Computed values

Task: estimate the r2SCAN+rVV10 result for WTi2S2Se2Te2 [P3m1] (on the lattice of WMo2S2Se2Te2).
Answer: average distance from each atom to its closest neighbor 2.553 Å and ⟨d⟩ from the Ti site to its 6 NNs 2.632 Å

Q: What does PBEsol give for Cu2PtNiAl4 intermetallic [No. 42]?
A: The N(E) within ~0.4 eV of E_F is 0.244 states/eV per atom, the frequency of the highest optical mode at Γ in the computed cell is 372.0 cm-1 and the configurational energy (P4/mmm ordering taken as zero) is -10.68 meV atom⁻¹.

Q: What does PET-OMat-S (machine-learned potential) give for CaTiN2 [Pmmn]?
A: The ΔH_f is -1.47 eV per atom.

Task: estimate the r2SCAN result for Al7P4Sb3 [R3].
Answer: theoretical direct gap E_g,dir 1.916 eV